Computed values

vanadium dioxide(B) by r2SCAN => density 4.07 g cm⁻³, E_compound − E_competing phases -12 meV atom⁻¹, E_coh per atom 6.09 eV/atom, N(E_F) 0.30 per eV per atom [experiment: density 4.05 g/cm³ (VO2(B)); VO2 (P21/c): cohesive energy 5.96 eV per atom (heats of formation)]
Cu1 Ni3 O6 (space group No. 2) by r2SCAN => density 5.46 g cm⁻³, E_coh per atom 4.44 eV/atom, N(E_F) 0.07 per eV per atom
Rb2Cr3Te6 (space group C2/m) by r2SCAN => density 5.06 g cm⁻³, E_compound − E_competing phases -4 meV atom⁻¹, E_coh per atom 3.03 eV/atom, N(E_F) 0.19 per eV per atom
Re1 Tc1 Ti2 (space group No. 225) by r2SCAN => density 10.61 g cm⁻³, E_compound − E_competing phases 27 meV atom⁻¹, E_coh per atom 6.27 eV/atom, N(E_F) 0.71 per eV per atom
Al1 Ge3 Y2 (space group No. 62) by r2SCAN => density 5.54 g cm⁻³, E_compound − E_competing phases 6 meV atom⁻¹, E_coh per atom 4.63 eV/atom, N(E_F) 0.35 per eV per atom
Ge1 Ni4 O8 Ti1 (space group No. 160) by r²SCAN+U => density 5.54 g cm⁻³
Bi3 In1 S6 (space group No. 11) by r²SCAN+rVV10 => density 6.33 g cm⁻³, E_compound − E_competing phases 45 meV atom⁻¹, E_coh per atom 3.35 eV/atom
cobalt metaphosphate (space group No. 15) by r2SCAN => density 3.39 g cm⁻³, E_compound − E_competing phases -37 meV atom⁻¹, E_coh per atom 5.27 eV/atom
Dy6In2C (space group Fm-3m) by r2SCAN => density 8.72 g cm⁻³, E_compound − E_competing phases 1 meV atom⁻¹, N(E_F) 0.83 per eV per atom
tantalum disilicide (space group No. 139) by r2SCAN => density 9.05 g cm⁻³, E_compound − E_competing phases 82 meV atom⁻¹, E_coh per atom 6.14 eV/atom, N(E_F) 0.26 per eV per atom [experiment: TaSi2 (hexagonal, P6222): density 9.14 g/cm³ (theoretical density)]
Mg1 N2 Zr1 (space group No. 156) by r2SCAN => density 4.70 g cm⁻³, E_compound − E_competing phases 96 meV atom⁻¹, E_coh per atom 5.76 eV/atom
BaSrDy4O8 (space group Pmc21) by r2SCAN => density 7.89 g cm⁻³, E_compound − E_competing phases 4 meV atom⁻¹
In3 O2 Y9 (space group No. 164) by r2SCAN => density 5.81 g cm⁻³, E_compound − E_competing phases 36 meV atom⁻¹, E_coh per atom 4.77 eV/atom, N(E_F) 0.53 per eV per atom
C2 Ta1 Zr1 (space group No. 166) by r2SCAN => density 10.26 g cm⁻³, E_compound − E_competing phases -18 meV atom⁻¹, E_coh per atom 8.12 eV/atom, N(E_F) 0.27 per eV per atom
C2 Ta2 Ti1 (space group No. 15) by r2SCAN => density 11.37 g cm⁻³, E_compound − E_competing phases 121 meV atom⁻¹, E_coh per atom 7.90 eV/atom, N(E_F) 0.55 per eV per atom
ordered Sr0.25Ca0.75O (space group No. 12) by r²SCAN+U => density 3.86 g cm⁻³, E_compound − E_competing phases 24 meV atom⁻¹
Ca3Nb2O8 (space group I41/a) by r2SCAN => density 4.21 g cm⁻³, E_compound − E_competing phases 22 meV atom⁻¹, E_coh per atom 6.42 eV/atom [experiment: Ca3Nb2O8 (phase not stated): density 4.23 g/cm³]
Bi1 La2 Te1 (space group No. 141) by r²SCAN+rVV10 => density 7.28 g cm⁻³, E_compound − E_competing phases -5 meV atom⁻¹, E_coh per atom 4.98 eV/atom, N(E_F) 0.47 per eV per atom
vanadium aluminum carbide MAX phase by r2SCAN => density 4.92 g cm⁻³, E_compound − E_competing phases -41 meV atom⁻¹, N(E_F) 0.59 per eV per atom [experiment: density 4.8 g/cm³ (211 MAX phase)]
Ge1 Ru1 V2 (space group No. 40) by r2SCAN => density 8.62 g cm⁻³, E_compound − E_competing phases 14 meV atom⁻¹, E_coh per atom 5.31 eV/atom, N(E_F) 0.56 per eV per atom
Au3 Sb1 Sr2 (space group No. 69) by r2SCAN => density 9.12 g cm⁻³, E_compound − E_competing phases 43 meV atom⁻¹, E_coh per atom 3.58 eV/atom, N(E_F) 0.33 per eV per atom
Lu1 Ru2 Si2 (space group No. 139) by r2SCAN => density 8.92 g cm⁻³, E_compound − E_competing phases -116 meV atom⁻¹, E_coh per atom 6.17 eV/atom, N(E_F) 0.44 per eV per atom
lithiowodginite (LiTa3O8) by r²SCAN+rVV10 => density 8.29 g cm⁻³, E_compound − E_competing phases -9 meV atom⁻¹, E_coh per atom 7.20 eV/atom
In1 Mo1 O4 (space group No. 65) by r²SCAN+U => density 6.31 g cm⁻³, E_compound − E_competing phases 8 meV atom⁻¹
Ga2 Hf1 Mn6 Sn4 (space group No. 191) by r2SCAN => density 8.05 g cm⁻³, E_compound − E_competing phases 20 meV atom⁻¹, E_coh per atom 3.57 eV/atom, N(E_F) 0.49 per eV per atom
O6 Sr2 Te1 Zn1 (space group No. 12) by r2SCAN => density 6.14 g cm⁻³, E_compound − E_competing phases 6 meV atom⁻¹, E_coh per atom 4.66 eV/atom
N1 O6 Ta3 (space group No. 8) by r²SCAN+rVV10 => density 7.93 g cm⁻³, E_compound − E_competing phases 34 meV atom⁻¹, E_coh per atom 7.52 eV/atom
Bi4 Cu1 La2 (space group No. 115) by r²SCAN+rVV10 => density 9.44 g cm⁻³, E_compound − E_competing phases 7 meV atom⁻¹, E_coh per atom 3.98 eV/atom, N(E_F) 0.43 per eV per atom
O12 Pt2 Y5 (space group No. 12) by r2SCAN => density 6.77 g cm⁻³, E_compound − E_competing phases 33 meV atom⁻¹, E_coh per atom 6.27 eV/atom, N(E_F) 0.29 per eV per atom
BaLaSb (space group I4/mmm) by r2SCAN => density 5.69 g cm⁻³, E_compound − E_competing phases 20 meV atom⁻¹, E_coh per atom 3.92 eV/atom, N(E_F) 0.93 per eV per atom
Fe1 La1 Si1 (space group No. 129) by r2SCAN => density 5.98 g cm⁻³, E_compound − E_competing phases 62 meV atom⁻¹, E_coh per atom 4.90 eV/atom, N(E_F) 0.74 per eV per atom
K2 O3 Pb2 (space group No. 199) by r2SCAN => density 5.95 g cm⁻³, E_compound − E_competing phases -55 meV atom⁻¹, E_coh per atom 3.69 eV/atom [experiment: density 5.98 g/cm³ (cubic)]